Simulation summary

- CdMg4S5 (space group #160), (11-20) surface plane, 6.1 Å film: GGA-PBE mean nearest-neighbor separation 2.412 angstrom, vertical distance between the film's topmost and bottommost nuclei 4.510 angstrom, shortest nearest-neighbor distance 2.371 angstrom
- PtZrGe2 (space group #31), (1 0 0) surface plane, 8.1 Å film: GGA-PBEsol mean nearest-neighbor separation 2.591 angstrom, vertical distance between the film's topmost and bottommost nuclei 6.452 angstrom, shortest nearest-neighbor distance 2.479 angstrom
- PdPtGeSi (space group #31), (1 0 0) surface plane, 7.1 Å film: GGA-PBEsol mean nearest-neighbor separation 2.405 angstrom, vertical distance between the film's topmost and bottommost nuclei 5.493 angstrom, shortest nearest-neighbor distance 2.337 angstrom
- HfTaC2 (space group R-3m), (10-10) surface, 4.6 Å film: GGA-PBEsol mean nearest-neighbor separation 2.082 angstrom, vertical distance between the film's topmost and bottommost nuclei 3.512 angstrom, shortest nearest-neighbor distance 1.993 angstrom
- NbMoReS6 (space group Cm), sheet, 3 layers: r²SCAN+D3(BJ) mean nearest-neighbor separation 2.398 angstrom, out-of-plane distance between the outermost atoms 15.54 angstrom, average layer-to-layer distance 6.180 angstrom
- InP, (110) film, about 13 Å thick, with As for the outermost P: GGA-PBE mean nearest-neighbor separation 2.570 angstrom, out-of-plane distance between the outermost atoms 11.31 angstrom, substituent–host NN distance in the slab 2.617 angstrom
- Sn3Ti2S10 (space group #12), atomically thin sheet, 1 layer: PBE+D3(BJ) mean nearest-neighbor separation 2.470 angstrom, out-of-plane distance between the outermost atoms 3.030 angstrom, unit-cell edge length a 3.557 angstrom, lattice parameter b 30.95 angstrom
- CuTi (space group #187), (11-20) surface plane, 4.0 Å film: GGA-PBEsol mean nearest-neighbor separation 2.570 angstrom, vertical distance between the film's topmost and bottommost nuclei 2.619 angstrom, shortest nearest-neighbor distance 2.481 angstrom
- TiSi (space group #65), (1 0 0) surface plane, 10.9 Å film: GGA-PBEsol mean nearest-neighbor separation 2.610 angstrom, vertical distance between the film's topmost and bottommost nuclei 9.092 angstrom, shortest nearest-neighbor distance 2.585 angstrom
- AuYS2 (space group P3m1), (11-20) surface, 6.6 Å film: GGA-PBE (remark: doubtful: the cells may differ in a second way, such as a distortion that only some of them made, so their differences needn't come from the stated change) mean nearest-neighbor separation 2.488 angstrom, shortest nearest-neighbor distance 2.398 angstrom
- Al2Se3 (space group #9), (0 1 0) surface plane, 6.7 Å film: r2SCAN meta-GGA mean nearest-neighbor separation 2.386 angstrom, vertical distance between the film's topmost and bottommost nuclei 4.134 angstrom, shortest nearest-neighbor distance 2.359 angstrom
- Ti4CN3 (space group #166), (11-20) surface plane, 7.5 Å film: r2SCAN meta-GGA mean nearest-neighbor separation 2.031 angstrom, vertical distance between the film's topmost and bottommost nuclei 6.112 angstrom, shortest nearest-neighbor distance 1.975 angstrom
- NbAs (space group #109), (1 1 0) surface plane, 7.3 Å film: DFT-LDA mean nearest-neighbor separation 2.520 angstrom, vertical distance between the film's topmost and bottommost nuclei 6.288 angstrom, shortest nearest-neighbor distance 2.450 angstrom
- Pb6SeS5 (space group #12), (0 1 0) surface plane, 12.8 Å film: GGA-PBE mean nearest-neighbor separation 2.788 angstrom, vertical distance between the film's topmost and bottommost nuclei 10.87 angstrom, shortest nearest-neighbor distance 2.752 angstrom
- SnSiO4 (space group #14), (0 1 0) surface plane, 9.1 Å film: GGA-PBEsol mean nearest-neighbor separation 1.791 angstrom, vertical distance between the film's topmost and bottommost nuclei 8.754 angstrom, shortest nearest-neighbor distance 1.685 angstrom
- Pt2Pd2TeSe3S4, atomically thin sheet: GGA-PBEsol mean nearest-neighbor separation 2.299 angstrom, out-of-plane distance between the outermost atoms 1.912 angstrom, unit-cell edge length a 7.846 angstrom, lattice parameter b 7.991 angstrom, mean interatomic distance between selenium and its 3 nearest neighbouring atoms 2.427 angstrom, mean interatomic distance between tellurium and its 3 nearest neighbouring atoms 2.549 angstrom
- YCs, (10-10) slab, about 8 Å thick, with Na for the outermost Cs: GGA-PBEsol mean nearest-neighbor separation 3.513 angstrom, out-of-plane distance between the outermost atoms 8.008 angstrom, substituent–host NN distance in the slab 3.669 angstrom
- MnP-type ZrTe (space group Pnma), (010) surface, 7.6 Å film: GGA-PBE mean nearest-neighbor separation 2.827 angstrom, vertical distance between the film's topmost and bottommost nuclei 6.323 angstrom, shortest nearest-neighbor distance 2.792 angstrom
- Al2NiCo (space group #123), (1 1 0) surface plane, 9.9 Å film: DFT-LDA mean nearest-neighbor separation 2.392 angstrom, vertical distance between the film's topmost and bottommost nuclei 8.137 angstrom, shortest nearest-neighbor distance 2.338 angstrom
- Ge2SbAuTe5 (space group #156), (11-20) surface plane, 8.6 Å film: GGA-PBE mean nearest-neighbor separation 2.728 angstrom, vertical distance between the film's topmost and bottommost nuclei 8.575 angstrom, shortest nearest-neighbor distance 2.588 angstrom
- GaIn4P4As (space group #8), (0 1 0) surface plane, 8.2 Å film: GGA-PBEsol mean nearest-neighbor separation 2.464 angstrom, vertical distance between the film's topmost and bottommost nuclei 7.101 angstrom, shortest nearest-neighbor distance 2.324 angstrom
- iridarsenite (IrAs2) (space group P21/c), (010) surface, 9.1 Å film: r2SCAN meta-GGA mean nearest-neighbor separation 2.399 angstrom, vertical distance between the film's topmost and bottommost nuclei 7.904 angstrom, shortest nearest-neighbor distance 2.313 angstrom
- Ta2HfC3, (001) slab, about 10 Å thick ({110} on the underlying cubic axes), with Nb for the outermost Ta: GGA-PBE mean nearest-neighbor separation 2.214 angstrom, out-of-plane distance between the outermost atoms 8.076 angstrom, substituent–host NN distance in the slab 2.134 angstrom
- nickeline (NiAs) (space group P63/mmc), (11-20) surface, 7.2 Å film: GGA-PBEsol mean nearest-neighbor separation 2.327 angstrom, vertical distance between the film's topmost and bottommost nuclei 5.506 angstrom, shortest nearest-neighbor distance 2.285 angstrom
- Pt2HfCa (space group #38), (0 1 0) surface plane, 10.1 Å film: DFT-LDA mean nearest-neighbor separation 2.688 angstrom, vertical distance between the film's topmost and bottommost nuclei 8.956 angstrom, shortest nearest-neighbor distance 2.589 angstrom
- NiMgO2 (space group #166), (11-20) surface plane, 4.5 Å film: GGA-PBE mean nearest-neighbor separation 2.007 angstrom, vertical distance between the film's topmost and bottommost nuclei 2.864 angstrom, shortest nearest-neighbor distance 1.956 angstrom
- WSiC2 (space group #160), (11-20) surface plane, 6.2 Å film: GGA-PBEsol mean nearest-neighbor separation 1.879 angstrom, vertical distance between the film's topmost and bottommost nuclei 4.885 angstrom, shortest nearest-neighbor distance 1.803 angstrom
- InGa5Se3Te2S, sheet: GGA-PBEsol mean nearest-neighbor separation 2.463 angstrom, out-of-plane distance between the outermost atoms 5.059 angstrom, unit-cell edge length a 6.701 angstrom, lattice parameter b 11.53 angstrom, mean interatomic distance between indium and its 4 nearest neighbouring atoms 2.664 angstrom, mean interatomic distance between gallium and its 4 nearest neighbouring atoms 2.498 angstrom
- NiCoFe (space group #156), (11-20) surface plane, 3.7 Å film: GGA-PBEsol mean nearest-neighbor separation 2.329 angstrom, vertical distance between the film's topmost and bottommost nuclei 2.372 angstrom, shortest nearest-neighbor distance 2.203 angstrom
- GaYMg (space group #189), (10-10) surface plane, 12.3 Å film: DFT-LDA mean nearest-neighbor separation 2.808 angstrom, vertical distance between the film's topmost and bottommost nuclei 11.11 angstrom, shortest nearest-neighbor distance 2.711 angstrom
- epsilon-FeSi (space group #198), (0 0 1) surface plane, 4.4 Å film: r2SCAN meta-GGA mean nearest-neighbor separation 2.320 angstrom, vertical distance between the film's topmost and bottommost nuclei 3.163 angstrom, shortest nearest-neighbor distance 2.281 angstrom
- CoMnP (space group #62), (0 1 0) surface plane, 6.8 Å film: GGA-PBEsol mean nearest-neighbor separation 2.218 angstrom, vertical distance between the film's topmost and bottommost nuclei 5.227 angstrom, shortest nearest-neighbor distance 2.141 angstrom